Calculated properties

Mg₆Ga₅Al (space group Immm), neutral Mg vacancy defect (Vac_Mg) (next to 2 Al, 6 Ga and 4 Mg), 36-site supercell, all Δμ = 0 relative to the elemental phases
functional: DFT (PBEsol)
formation energy: 0.73 eV

ordered Mg₀.₅Cd₀.₅S (space group R3m), neutral Cd vacancy defect (Vac_Cd) (site 1 of 2), 32-site supercell, all Δμ = 0 relative to the elemental phases
functional: MS-PBEl
remark: doubtful: it includes the strain energy of another functional's geometry
formation energy: 3.98 eV

Au₄GeSb₃ (space group Pm3̄m), neutral Sb on the Ge site (Sb_Ge), 32-site supercell, all Δμ = 0 relative to the elemental phases
functional: LAK
remark: doubtful: it includes the strain energy of another functional's geometry
formation energy: -0.26 eV

SrCuGa₆ (space group P4/mmm), neutral Ga vacancy defect (Vac_Ga) (next to 5 Ga), 32-site supercell, all Δμ = 0 relative to the elemental phases
functional: SevenNet-l3i5 (machine-learned potential)
formation energy: 0.64 eV

Ag₉Cu₃Sn₄ (space group Pm), neutral Ag vacancy defect (Vac_Ag) (site 2 of 9), 32-site supercell, all Δμ = 0 relative to the elemental phases
functional: OFR2
remark: doubtful: it includes the strain energy of another functional's geometry
formation energy: 0.47 eV

Ni3Ga7 (space group Im-3m), neutral Ni vacancy, 40-atom cell, Ga-rich
functional: DFT (r2SCAN)
formation energy: 0.48 eV

Y₆As₃TeS₂ (space group C2/m), neutral Te on the As site (Te_As) (site 1 of 2), 36-site supercell, all Δμ = 0 relative to the elemental phases
functional: r2SCAN+SOC
remark: doubtful: it includes the strain energy of another functional's geometry
formation energy: 1.29 eV

Rb₂OsF₂Cl₄ (space group C2/m), neutral F vacancy defect (Vac_F), 36-site supercell, all Δμ = 0 relative to the elemental phases
functional: DFT (r2SCAN)
formation energy: 4.77 eV

Ta₄WC₂N₃ (space group P3m1), neutral N vacancy defect (Vac_N) (site 3 of 3), 40-site supercell, all Δμ = 0 relative to the elemental phases
functional: hybrid DFT (HSE06)
remark: doubtful: it includes the strain energy of another functional's geometry
formation energy: 4.47 eV

Mn₂SnF₆ (space group P3̄1m), neutral F vacancy defect (Vac_F), 27-site supercell, all Δμ = 0 relative to the elemental phases
functional: DFT (PBEsol)
formation energy: 4.88 eV

Pb₂AlTaO₆ (space group Fm3̄m), neutral Pb vacancy defect (Vac_Pb), 30-site supercell, all Δμ = 0 relative to the elemental phases
functional: r2SCAN+rVV10
formation energy: 4.77 eV

ordered Na₀.₅Li₀.₅HS (space group C2), neutral S vacancy defect (Vac_S), 24-site supercell, all Δμ = 0 relative to the elemental phases
functional: MACE-MPA-0 (machine-learned potential)
formation energy: 2.42 eV

AgBrCl, neutral Cl vacancy defect (Vac_Cl) in a sheet, 36-site supercell, all Δμ = 0 relative to the elemental phases
functional: DFT (r2SCAN)
formation energy: 0.86 eV

Hf7TaC6N2 (space group Cm), neutral Hf vacancy (site 1 of 7), 48-atom cell, from the pure elements
functional: r2SCAN-L
remark: doubtful: it includes the strain energy of another functional's geometry
formation energy: 5.44 eV

TaMn₃ (space group P3m1), neutral Ta vacancy defect (Vac_Ta) (next to 12 Mn and 4 Ta), Ta-rich limit, 36-atom supercell
functional: PET-OMat-S (machine-learned potential)
remark: not the ground state
formation energy: 3.52 eV

In₇P₄As₂Sb (space group Cm), neutral In on the P site (In_P) (site 4 of 4), 42-site supercell, all Δμ = 0 relative to the elemental phases
functional: DFT (PBEsol)
remark: doubtful
formation energy: 2.00 eV

YRhAl5 (space group P4/mmm), neutral He interstitial, 56-atom cell, from the pure elements
functional: MACE-MPA-0 (machine-learned potential)
formation energy: 1.04 eV

AgCuPS₄ (space group I4̄), neutral S on the Ag site (S_Ag), 35-site supercell, all Δμ = 0 relative to the elemental phases
functional: DFT (r2SCAN)
formation energy: 1.56 eV

SrAu₂ZnGa (space group I4̄m2), neutral native Sr interstitial (Srᵢ), 25-site supercell, all Δμ = 0 relative to the elemental phases
functional: DFT (PBEsol)
formation energy: 1.74 eV

ordered Mg₀.₂₅Cd₀.₂₅Zn₀.₅O (space group Pmm2), neutral O vacancy defect (Vac_O) (next to 2 Mg and 2 Zn), 32-site supercell, all Δμ = 0 relative to the elemental phases
functional: DFT (PBEsol)
formation energy: 4.72 eV

La8Ge5Sn (space group I-4), neutral Sn-on-Ge antisite (site 1 of 2), 28-atom cell, from the pure elements
functional: hybrid DFT (HSE06)
remark: doubtful: it includes the strain energy of another functional's geometry
formation energy: 0.20 eV

ordered In₀.₂Ga₀.₄Al₀.₄P (space group I4̄m2), neutral interstitial Cu (Cuᵢ), 30-site supercell, all Δμ = 0 relative to the elemental phases
functional: MACE-MPA-0 (machine-learned potential)
formation energy: 1.45 eV

Ca₆As₃O₂ (space group I4/mmm), neutral As vacancy defect (Vac_As) (8-fold site), 33-site supercell, all Δμ = 0 relative to the elemental phases
functional: MS-B86bl
remark: doubtful: it includes the strain energy of another functional's geometry
formation energy: 1.03 eV

LaPtBi (space group P63mc), neutral La vacancy, 54-atom cell, from the pure elements
functional: DFT (PBEsol)
formation energy: 3.32 eV